Computed values

formula, symmetry, system, theory, remark, result
amorphous InGaZnO4 quenched at 3 K/ps, -, "In atom (bonded to 6 O; 3.92 Å from the defect) at an O vacancy (charge +2; the missing O was bonded to 3 In; nearest metals In at 1.9 Å, In at 2.3 Å, In at 2.3 Å, Ga at 3.0 Å and Ga at 3.5 Å)", r2SCAN, "such values missed their lab check, which had only other elements; a learned potential made the glass; the sign means little, as η is near 1", ¹¹⁵In NQCC (C_Q) -201 MHz; η_Q 0.96
gaseous WO(NMe2)2, -, name: bis(dimethylamido)oxotungsten, ωB97X-D3(BJ), -, zero point energy (ZPE) 4.593 eV
pristine CoSi2(111) terminated by a complete Si–Co–Si triple layer, -, "surface Co atom (bonded to 7 Si, and to Br of the adsorbate; 0.5 Å below the adsorbate-free surface's top heavy atom) beside reacted HBr (split into Br (on Co and Si) and H (on Co)), adsorbate coverage of 0.91 per nm²", r²SCAN on r²SCAN+rVV10 geometries, other products may be lower, "Bader atomic charge q(Co) in the electronic ground state -0.81 e; Bader atomic charge q(Co) in the core-hole final state, hole charge counted -0.56 e"
β-Si3N4(0001) with 6.0 OH and 6.0 NH per nm², -, "etch step (*N)2(*NH)Si(OH) + HF(g) + HF(g) → (*N)2(*NH)SiF + HF(g) + H2O(g) (HF replacing OH, with a second HF as the proton's relay), 1.50 nm² cell", HSE06-D3(BJ)//r²SCAN+rVV10, "not checked against measurements; the surface is metastable, as it has a lower form", reaction energy from separated reactants to separated products -0.27 eV
•Si≡Si_3 centre near the interface of Si(001)/SiO2/HfO2, -, "0.6 Å into the Si from interface 4, the lower (001) face of Si against SiO2, total charge 0, reaction: Si• + H2O → Si-OH + H", HSE06 + transition-state theory with a kT/h prefactor, "one path at one site in one model; the released atom ends up bonded, not free; not checked against measurements", "lg(k_f/s⁻¹), ZPE-corrected, at 125 °C 0.4; lg(k_f/s⁻¹), ZPE-corrected, at 400 °C 5.8; log10 of the backward rate constant in s⁻¹, including ZPE correction, at 125 °C 2.7; log10 of the backward rate constant in s⁻¹, including ZPE correction, at 400 °C 7.1"
interstitial O in amorphous In-Ga-Zn-O with an In:Ga:Zn atomic ratio of 3:1:2, -, "at a site where it rests at charge 0 as a peroxide ion, with O bonded to Ga at 1.95 Å, Zn at 2.38 Å, and O bonded to Zn at 1.98 Å, In at 2.40 Å, In at 2.50 Å", HSE06, "a learned potential made the glass; not checked against measurements, and a related check on crystals missed; the RPA puts such levels lower in energy; one site in one model; includes a lasting rearrangement of the glass", trap depth E_c − E_t (0/2−) 0.64 eV
4H-silicon carbide, "P6_3mc, #186", "substitutional Cl on the C site, 4H polytype, C(h) site, q = +3, no phonon-carrier scattering, defect concentration 1×10²⁰ cm⁻³, T = 300 K, RTA", r²SCAN + T-matrix and Boltzmann transport, this method missed its lab check on dopants that give free carriers; the defect's scattering is probably a little low, phonon frequency at 50% cumulative lattice thermal conductivity 3.1 THz; phonon MFP at 50% thermal conductivity accumulation 1400 nm
non-crystalline In–Ga–Zn oxide with [In]:[Ga]:[Zn] = 10:1:1, -, "In atom (with a share of the trapped electrons; neighbours O at 2.17, 2.19, 2.20 and 2.39 Å; nearest metal In at 2.97 Å; 1.95 Å from the defect) at an O vacancy holding one H (charge -1; as H on metal; the missing O was bonded to 3 In and 1 Zn; nearest metals In at 1.7 Å, In at 2.0 Å, In at 2.3 Å, In at 3.5 Å and In at 3.9 Å)", r2SCAN, "not checked against measurements; a learned potential made the glass; it may ionize in a larger cell; metals trap two of the electrons, and in HSE06 such forms are almost never as stable as charge +1; without the cell's charged background, about 0.2 eV higher per unit of positive charge; with the core hole its sign may differ", "initial-state In 1s core-level binding energy shift relative to the In average in the defect-free film 0.20 eV; In 1s binding energy shift in the initial-state approximation, relative to the same atom without the defect 0.09 eV"
a-HfO2, -, one H2O molecule, r²SCAN on r²SCAN+rVV10 geometries, "not checked against measurements; a learned potential made the glass; for the intact gas, which may also react with the glass", "E_sol (most stable site, vs. free gas, < 0 if bound, median of 5 cells) -0.30 eV"
Ruddlesden-Popper Ca4Zr3O10, -, "stress-free, space group P21/c, the ideal Ruddlesden-Popper cell's axes a ≤ b", PBEsol, the Ruddlesden-Popper cell can't hold tilts that may lower it, unit-cell edge length a 4.016 Å; b lattice parameter 4.016 Å; c-axis lattice constant 27.800 Å; V_f.u. 224.06 Å^3
the gas-phase reaction WOF → WO + F, -, -, rev-vdW-DF2//PBE0-D3(BJ), spin-orbit coupling is treated only roughly; a ground state's spin is unsure, reaction enthalpy at 298 K 590.3 kJ/mol
TaN (tantalum nitride), "P-6m2, #187", Co interstitial migration, PBEsol on r²SCAN geometries, not checked against measurements, "E_m (3D) 4.33 eV; formation energy of the highest transition state for Co migration, referenced to bulk Co 10.63 eV"
interstitial N2 molecule in a-InGaZnO of composition In:Ga:Zn = 2:3:1, -, "E_F at the conduction band minimum, N2 gas reservoir, average for sites adjoining voids", HISS, a learned potential made the glass; not checked against measurements; without dispersion, defect formation energy E^f[X^q] for q = 0 1.24 eV
RP-type layered perovskite Sr3Sn2O7, -, "stress-free, space group Cmc21, the ideal Ruddlesden-Popper cell's axes a ≤ b, single domain at 0 K and fixed strain", LDA, not checked against measurements, "secant permittivity along b between ±1 MV/cm 16.6; induced polarization along b at 1 MV/cm (stiffer sense) 1.37 μC/cm²; volumetric capacitive energy density at 1 MV cm⁻¹ along b, for the field sign giving the smaller induced polarization 0.68 J/cm³; field-induced polarization at 1 MV/cm along b in the softer sense 1.39 μC/cm²; energy storage density at 1 MV/cm along b, in the softer direction 0.70 J/cm³"
monoclinic zirconia, "P2_1/c, #14", "vacant O site, charge +1, spin 1/2, on the O site with 3 Zr at a mean 2.09 Å, about C1 symmetry, nucleus: O with 4 Zr at 2.10 to 2.28 Å, 4.98 Å from the atom with the most spin", HSE06, "the sign means little, as η is near 1", C_Q(¹⁷O) -0.68 MHz; quadrupolar asymmetry parameter η_Q 0.93
"H-covered Si(001)-2×1, with one As atom just under the site", -, "reaction H* + H* → H2(g) (recombinative desorption) at the two atoms of one dimer (Si-H and Si-H), 2.36 nm² cell", r²SCAN+rVV10, this method missed its lab check on barriers, E_act 2.29 eV